{"formula": "tetragonal Au1 Pd1 Y1", "sg": "I4mm, tetragonal", "xc": "r2SCAN", "remark": "metallic, and in good metals electrons carry most of the heat", "ratio of bulk modulus to shear modulus": 3.01, "longitudinal speed of sound [km/s]": 3.79, "transverse sound velocity [km/s]": 1.82, "average sound velocity [km/s]": 2.04, "Debye temperature T_D [K]": 224, "minimum phonon thermal conductivity [W/m·K]": 0.56}